- adsorbate-free Mo(110), loss peak (mostly the antisymmetric deformation of CH3 bonded to N) in the infrared difference spectrum (after less before, reacting groups only, field normal to the surface, 20 cm-1 line width) of the step NMe2* → NMe* + CH3* (earlier: NMe2 is adsorbed alone), 1.1 nm² cell: r2SCAN+rVV10 (remark: such values missed their lab check in r2SCAN+rVV10; the product may have lower forms) harmonic vibrational wavenumber ν̃ 1477 1/cm
- Ru(0001), with a quarter layer of O in hcp hollows (2×2), band of the symmetric C-H stretch of CH3 bonded to Pt (3 modes per cell) at the reacting site after the step Pt(MeCp)Me3 → C9H15Pt* + H* (Pt(MeCp)Me3 dissociates at a C-H bond of the ring's methyl), 1.0 nm² cell: rev-vdW-DF2 (remark: such values missed their lab check in r2SCAN+rVV10; the product may have lower forms) intensity-weighted centroid of the harmonic frequencies 2937 1/cm